Simulation summary

r2SCAN+rVV10 predicts that a freestanding (101)-oriented tetragonal HfO2 (P42/nmc) thin film with a thickness of 5 cation layers (indexed on a 3.6 × 3.6 × 5.2 Å cell, with 4 HF taken up on each face per 45 Å² cell) (remark: not checked against measurements; it may have no barrier to the lower form; sensitive to the arrangement of H; only metastable) has an effective coordination number in cation layer 1, counted from the surface with the higher vacuum level of 6.3, an effective coordination number in cation layer 2, counted from the surface with the higher vacuum level of 6.3, an effective coordination number in cation layer 3, counted from the surface with the higher vacuum level of 6.6, an effective coordination number in cation layer 4, counted from the surface with the higher vacuum level of 6.3 and an effective coordination number in cation layer 5, counted from the surface with the higher vacuum level of 6.3.